First-principles data

compound, symmetry, system, method, remark, result
Hf2VAu, P4/mmm, -, r2SCAN meta-GGA, -, average Fermi velocity 3.459 10⁵ m/s; isotropically averaged Drude plasma energy 4.635 eV; intraband plasma frequency ω_p (E ∥ ab) 5.017 eV; free-carrier plasma energy in the c direction 3.758 eV; directionally averaged resistivity–mean free path product 9.318 10⁻¹⁶ Ω m²; basal-plane resistivity scaling figure of merit (ρ_0λ) 8.125 10⁻¹⁶ Ω m²
CdBi3N, Pm-3m, -, LDA (VWN), -, density of states within about 0.2 eV of the Fermi energy 0.561 states/eV per atom
LaLuO3, P-6m2, -, DFT (PBEsol), -, "mean high-frequency relative permittivity 3.743; n_avg (long-wavelength limit, mean over directions) 1.935; birefringence n_∥ − n_⊥ relative to the optic axis 0.275"
AlCo2Si3, Pn-3m, -, DFT (PBEsol), -, enthalpy of formation -0.53 eV per atom
tetragonal LaVO4, I41/amd, -, DD-r²SCANH+SOC, -, calculated min. direct gap 5.711 eV
Zn3Si, P63/mmc, on the lattice of Cu3Si, HSE06 hybrid DFT, -, calculated bandgap 0.00 eV
CdO16W4Zn3, P2, "+2% biaxial strain in the (100) plane, other dimensions held", HISS, -, calculated min. direct gap 5.282 eV
LiRu3Si2, P4/mmm, -, DFT (PBEsol), -, K_0 174 GPa
SrZrSi2O7, C2, +1% biaxial strain in the (001) plane, DFT (PBEsol), without LO-TO splitting, highest phonon wavenumber at q = 0 (without LO–TO splitting) 949 cm⁻¹
MnRu, R-3m, on the lattice of NiMn, r2SCAN meta-GGA, without LO-TO splitting, highest phonon wavenumber at q = 0 (without LO–TO splitting) 264 cm⁻¹
Ba2Ir, P6_3mc, -, HSE06 hybrid DFT, -, enthalpy of formation -0.11 eV per atom
Al4InPSb4, Cm, -, DFT (PBEsol), doubtful, static relative permittivity 14.4